Simulation summary

ordered In₀.₅Ga₀.₅P₀.₅As₀.₅ (R3m, no. 160), with the lattice vectors of InGaPSb; PBE; mean distance to the closest neighbouring atom 2.551 Å; avg. NN distance at the As site (4 neighbors) 2.665 Å